{"formula": "ScAsO4", "sg": "Cmmm", "xc": "r2SCAN meta-GGA", "shear modulus of elasticity [GPa]": 115, "Young modulus [GPa]": 290}
{"formula": "indium sulfide (In4S3)", "sg": "C2/m", "xc": "r2SCAN meta-GGA", "V/N [Å3/atom]": 33}
{"formula": "Sn4MoO11", "sg": "P-1", "case": "(100) surface", "xc": "r2SCAN meta-GGA", "surface energy γ [J/m2]": 0.7}
{"formula": "Si26C27P", "sg": "F-43m", "xc": "r2SCAN meta-GGA", "shear modulus of elasticity [GPa]": 194, "Young modulus [GPa]": 453}
{"formula": "MgZnO2", "sg": "R-3m", "xc": "r2SCAN meta-GGA", "E_f [eV atom⁻¹]": -2.3}
{"formula": "palladium hafnium oxide (Pd6HfO8)", "sg": "Fm-3m", "xc": "r2SCAN meta-GGA", "E_f [eV atom⁻¹]": -1.2}
{"formula": "Cu5Si3", "sg": "Pbam", "xc": "r2SCAN meta-GGA", "current spin polarization P (majority minus minority) [%]": 0.00, "smallest principal value of the plasma frequency tensor [eV]": 4.86, "plasma frequency maximized over polarization directions [eV]": 7.24, "product of bulk resistivity and electron mean free path [10⁻¹⁶ Ω m²]": 11.0, "resistivity times electron mean free path along the axis where the product is smallest [10⁻¹⁶ Ω m²]": 8.5, "resistivity–mean free path product along the least favorable axis [10⁻¹⁶ Ω m²]": 18.6}
{"formula": "calcium aluminum titanium nitride (CaAl4Ti5N10)", "sg": "P3m1", "xc": "r2SCAN meta-GGA", "E_f [eV atom⁻¹]": -1.7}
{"formula": "NaHgAsS4(101) slab", "sg": "I-4", "xc": "r²SCAN+rVV10", "surface energy γ [J/m2]": 0.3}
{"formula": "calcium tantalum oxide (CaTa2O6)", "sg": "P-3", "case": "(0001) surface plane", "xc": "r2SCAN meta-GGA", "surface energy γ [J/m2]": 0.8}
{"formula": "potassium calcium silicide (K2CaSi4)", "sg": "Pmmn", "xc": "HSE06 hybrid DFT", "V/N [Å3/atom]": 29}
{"formula": "Zr2B2C", "sg": "P6_3/mmc", "xc": "DFT (PBEsol)", "crystal density [g/cm^3]": 6.44, "energy relative to competing phases [meV atom⁻¹]": 30, "total DOS at the Fermi energy [per eV per atom]": 0.10}
{"formula": "Mn3SbN", "sg": "P-4m2", "case": "double counting: fixed, bands: r2scan, kelvin: 600", "xc": "r²SCAN+DMFT at 600 K with a fixed double counting", "sensitivity of the electrical resistivity to a factor-of-ten decrease in the assumed scattering rate [%]": 2, "paramagnetic PF (DMFT, 600 K) [μW/(cm K²)]": 0.2, "κ_e(600 K) from paramagnetic DMFT [W/(m K)]": 7.3}
{"formula": "barium tungsten oxide (Ba3WO6)", "sg": "I4_1/a", "xc": "r²SCAN+U", "magnetic moment [μB per atom]": 0.0}
{"formula": "silver vanadium sulfide (Ag3VS4)", "sg": "P-43m", "xc": "r²SCAN+rVV10", "magnetic moment [μB per atom]": 0.0}
{"formula": "lithium palladium copper hydride (Li3Pd2CuH9)", "sg": "P-3m1", "xc": "r2SCAN meta-GGA", "shear modulus of elasticity [GPa]": 42, "Young modulus [GPa]": 109}
{"formula": "Bi3SbSe3", "sg": "P2_1/m", "xc": "r²SCAN+rVV10", "crystal density [g/cm^3]": 7.31, "energy relative to competing phases [meV atom⁻¹]": 80, "cohesion energy [eV atom⁻¹]": 2.89}
{"formula": "molybdenum ruthenium boride (MoRuB4)", "sg": "P-6m2", "case": "(10-10) surface plane", "xc": "r2SCAN meta-GGA", "surface energy γ [J/m2]": 2.6}
{"formula": "GaSiP2ON5", "sg": "P1", "xc": "r2SCAN meta-GGA", "crystal density [g/cm^3]": 3.45, "energy relative to competing phases [meV atom⁻¹]": 17, "cohesion energy [eV atom⁻¹]": 5.06}
{"formula": "barium niobium oxide (BaNb3O6)", "sg": "P-62m", "xc": "r2SCAN meta-GGA", "current spin polarization P (majority minus minority) [%]": 0.00, "smallest principal value of the plasma frequency tensor [eV]": 0.09, "plasma frequency maximized over polarization directions [eV]": 2.37, "product of bulk resistivity and electron mean free path [10⁻¹⁶ Ω m²]": 42.2, "resistivity times electron mean free path along the axis where the product is smallest [10⁻¹⁶ Ω m²]": 28.2, "√⟨v_F²⟩ [10⁵ m/s]": 2.88}
{"formula": "LaRu2Ga2B", "sg": "P4/mmm", "case": "(001) surface", "xc": "DFT (PBEsol)", "surface energy γ [J/m2]": 1.5}
{"formula": "Zr3As2Se2", "sg": "R-3m", "xc": "r2SCAN meta-GGA", "width of the spectral range with hyperbolic behavior [eV]": 0.28, "C* value in CIELAB colour space": 8, "perceptual lightness L*": 65, "a*": -2, "yellowness (b*)": -7, "minimum ħω_p over polarizations [eV]": 1.03}
{"formula": "Tl2Cu2SiTe4", "sg": "Ibam", "xc": "r²SCAN+rVV10", "magnetic moment [μB per atom]": 0.0}
{"formula": "MgMo3Te4I4", "sg": "R3m", "xc": "r²SCAN+rVV10", "bulk modulus K [GPa]": 36}
{"formula": "B2 WMo(210) slab", "sg": "Pm-3m", "xc": "r2SCAN meta-GGA", "work function φ [eV]": 4.0}
{"formula": "spinel MnSc2S4", "xc": "r2SCAN meta-GGA", "magnetic moment [μB per atom]": 0.0}
{"formula": "Zr2GaC MAX phase(0001) slab", "xc": "r2SCAN meta-GGA", "surface energy γ [J/m2]": 2.0}
{"formula": "tin antimonide (SnSb2)", "sg": "P4/mmm", "xc": "r²SCAN+rVV10, from the Fermi surface", "average plasma frequency [eV]": 9.77}
{"formula": "intermetallic TiW7(112) slab", "sg": "P4/mmm", "xc": "r2SCAN meta-GGA", "work function φ [eV]": 4.8}
{"formula": "LiCoB4", "sg": "Cmmm", "xc": "r2SCAN meta-GGA", "V/N [Å3/atom]": 8}
{"formula": "SrMg2Si2O7", "sg": "C2/c", "xc": "r2SCAN meta-GGA", "calculated band gap [eV]": 5.4}
{"formula": "MgTe", "sg": "P6422", "xc": "r²SCAN+rVV10", "crystal density [g/cm^3]": 4.25, "energy relative to competing phases [meV atom⁻¹]": 85, "cohesion energy [eV atom⁻¹]": 3.10, "observed": "MgTe (phase not stated): cohesive energy = 571 kJ/mol (heats of formation); MgTe (wurtzite, P63mc): density = 3.85 g/cm³"}